{"compound": "cubic TiGaRuIr", "space_group": "F-43m", "system": "superlattice, 1/1 stacking", "method": "optB88-vdW", "density of states within about 0.4 eV of the Fermi energy [states/eV per atom]": 0.289}
{"compound": "tetragonal BaSrGa6Al2", "space_group": "P4mm", "system": "superlattice, 1/1 stacking", "method": "r2SCAN", "density of states within about 0.4 eV of the Fermi energy [states/eV per atom]": 0.260}